β-aluminum titanate (Cmcm, orthorhombic), Se on the Al site, 1/12 substitution; DFT (r2SCAN); lattice constant a: 3.641 Å; lattice constant b: 9.402 Å; lattice constant c: 9.694 Å; mean distance from the doped site to its 6 nearest neighbours: 2.053 Å; change in volume per atom: 2.196 %